PBEsol gives LiNbO3-type lithium tantalate (+1.5% isotropic strain within the (0001) plane) a total energy per atom referenced to zero strain of 2.913 meV per atom and an average in-plane stress (σ$_{xx}$ + σ$_{yy}$)/2 (tensile > 0) of 3.317 GPa.
PET-MAD-S 1.6 (machine-learned potential) predicts that monoclinic Ca$_3$Al$_2$As$_4$ (space group #15) (-1.2% isotropic strain within the (010) plane) has a total energy per atom referenced to zero strain of 2.466 meV per atom and an average in-plane stress (σ$_{xx}$ + σ$_{yy}$)/2 (tensile > 0) of -1.403 GPa.